Simulation summary

r2SCAN gives Be2Ge2BiSb3 [C2] (on the lattice of Be2Si2BiSb3) a mean nearest-neighbour distance of 2.478 angstrom and an average nearest-neighbor distance at the 4-coordinate Ge site of 2.651 angstrom.
r2SCAN gives Ti6C [#65] (keeping the Ti6O lattice) a mean nearest-neighbour distance of 2.175 angstrom and an average nearest-neighbor distance at the 6-coordinate C site of 2.092 angstrom.
r2SCAN predicts that NaZn2GaO4 [#121] (biaxially strained by +2% in the (110) plane, cell otherwise fixed) has a mean nearest-neighbour distance of 1.951 angstrom, a minimum first-shell distance around Zn of 2.007 angstrom and a maximum distance from Zn to its first-shell neighbors of 2.016 angstrom.
r2SCAN predicts that alpha-ZnP2 [P43212] (-2.25% uniaxial strain along [001], other dimensions held) has a mean nearest-neighbour distance of 2.216 angstrom, a minimum first-shell distance around Zn of 2.319 angstrom and a maximum distance from Zn to its first-shell neighbors of 2.374 angstrom.
r2SCAN gives Au3InSb2 [#139] ([100]–[001] shear strain: +3.6%) a mean nearest-neighbour distance of 2.782 angstrom, a minimum first-shell distance around Au of 2.742 angstrom and a maximum distance from Au to its first-shell neighbors of 3.016 angstrom.
r2SCAN predicts that Pb7Ge9 [P3m1] (on the lattice of Sn7Ge9) has a mean nearest-neighbour distance of 2.570 angstrom and an average nearest-neighbor distance at the 4-coordinate Pb site of 2.707 angstrom.
r2SCAN predicts that WMo2 [#2] (biaxially strained by +3% in the (010) plane, cell otherwise fixed) has a mean nearest-neighbour distance of 2.739 angstrom, a minimum first-shell distance around Mo of 2.737 angstrom and a maximum distance from Mo to its first-shell neighbors of 2.823 angstrom.
r2SCAN gives titanium carbide [#187] (keeping the TiN lattice) a mean nearest-neighbour distance of 2.147 angstrom and an average nearest-neighbor distance at the 6-coordinate C site of 2.147 angstrom.
r2SCAN gives calcium titanate-type magnesium aluminate (under uniaxial strain of +1% in the [001] direction, other dimensions fixed) a mean nearest-neighbour distance of 1.905 angstrom, a minimum first-shell distance around Mg of 2.020 angstrom and a maximum distance from Mg to its first-shell neighbors of 2.207 angstrom.
HSE06 gives rock salt cadmium sulfide (biaxially strained by +1% in the (110) plane, cell otherwise fixed) a mean nearest-neighbour distance of 2.740 angstrom, a minimum first-shell distance around S of 2.740 angstrom and a maximum distance from S to its first-shell neighbors of 2.754 angstrom.
PBEsol gives KLaSe2 [R-3m] (on the lattice of KSmSe2) a mean nearest-neighbour distance of 3.031 angstrom and an average nearest-neighbor distance at the 6-coordinate La site of 2.961 angstrom.
r2SCAN gives Mn2B2Si [#65] (biaxially strained by -2.4% in the (001) plane, cell otherwise fixed) a mean nearest-neighbour distance of 1.942 angstrom, a minimum first-shell distance around Si of 2.131 angstrom and a maximum distance from Si to its first-shell neighbors of 2.131 angstrom.
r2SCAN predicts that palladium (biaxially strained by +1.6% in the (110) plane, cell otherwise fixed) has a mean nearest-neighbour distance of 2.764 angstrom, a minimum first-shell distance around Pd of 2.764 angstrom and a maximum distance from Pd to its first-shell neighbors of 2.808 angstrom.
HSE06 predicts that Hf4PdPt3Ge4 [P-43m] (on the lattice of Ti4PdPt3Ge4) has a mean nearest-neighbour distance of 2.556 angstrom and an average nearest-neighbor distance at the 4-coordinate Hf site of 2.565 angstrom.
r2SCAN predicts that Ga2NP [#26] (keeping the Al2NP lattice) has a mean nearest-neighbour distance of 2.042 angstrom and an average nearest-neighbor distance at the 2-coordinate Ga site of 1.978 angstrom.
r2SCAN gives Sn6SiO8 [#216] ([110]–[001] shear strain: +3.38%) a mean nearest-neighbour distance of 1.934 angstrom, a minimum first-shell distance around O of 1.631 angstrom and a maximum distance from O to its first-shell neighbors of 2.105 angstrom.